Computed values

rev-vdW-DF2 run on Zr2TaRh (space group P4/mmm, No. 123) finished: density of states within about 0.2 eV of the Fermi level = 0.899 states/eV per atom, mean Fermi velocity = 3.799 10⁵ m/s
DFT (PBEsol) run on WTaC2 (space group Pmm2, No. 25) finished: density of states within about 0.2 eV of the Fermi level = 0.615 states/eV per atom, mean Fermi velocity = 3.721 10⁵ m/s
AM05 run on NbAu (space group P2_1/m, No. 11) finished: density of states within about 0.2 eV of the Fermi level = 0.843 states/eV per atom, mean Fermi velocity = 4.847 10⁵ m/s
DFT (PBEsol) run on In3B2P4Sb (space group R3m, No. 160) finished: density of states within about 0.2 eV of the Fermi level = 0.296 states/eV per atom
DFT (r2SCAN) run on Ti2MoAl (space group P4/mmm) finished: density of states within about 0.2 eV of the Fermi level = 0.610 states/eV per atom, mean Fermi velocity = 3.811 10⁵ m/s, shear modulus (Hill average) = 62.61 GPa, Young's modulus (Hill average) = 164.1 GPa, elastic constant C11 = 239.0 GPa, elastic constant C12 = 110.6 GPa
hybrid DFT (HSE06) run on CrB-type NbB (space group Cmcm), +4.5% shear strain between [001] and [010] finished: density of states within about 0.2 eV of the Fermi level = 0.207 states/eV per atom, mean Fermi velocity = 6.523 10⁵ m/s, energy relative to the unstrained cell = 14.98 meV/atom, shear stress = 9.479 GPa
DFT (LDA) run on Al2In2N2PAs (space group Pmm2) finished: density of states within about 0.2 eV of the Fermi level = 0.179 states/eV per atom
HSEsol run on Al4AsS3 (space group I4/mmm, No. 139), +3.6% [001] uniaxial strain finished: density of states within about 0.2 eV of the Fermi level = 0.278 states/eV per atom, energy relative to the unstrained cell = 7.720 meV/atom, uniaxial stress, positive in tension = 3.517 GPa
DFT (r2SCAN) run on LaY2NC2 (space group P-3m1), +2% biaxial strain in the (0001) plane finished: density of states within about 0.2 eV of the Fermi level = 1.067 states/eV per atom, energy relative to the unstrained cell = 10.06 meV/atom, mean in-plane stress, positive in tension = 4.466 GPa
DFT (LDA) run on SrCd4 (space group I4/mmm, No. 139), using the SrIn4 cell parameters finished: density of states within about 0.2 eV of the Fermi level = 0.612 states/eV per atom
DFT (r2SCAN) run on Hf2GaAs3 (space group P-4m2, No. 115) finished: density of states within about 0.2 eV of the Fermi level = 0.297 states/eV per atom, Drude plasma energy (mean over directions) = 4.288 eV, Drude plasma energy (in the basal plane) = 4.974 eV, Drude plasma energy (along c) = 2.383 eV, resistivity times mean free path, ρλ (mean over directions) = 19.26 10⁻¹⁶ Ω m², resistivity times mean free path, ρλ (in the basal plane) = 14.50 10⁻¹⁶ Ω m²
DFT (PBEsol) run on Mo3TiC2Sn2 (space group P3m1, No. 156) (remark: doubtful: the average over energy may be far from the value at the Fermi level itself, and can even change the other way) finished: density of states within about 0.2 eV of the Fermi level = 0.535 states/eV per atom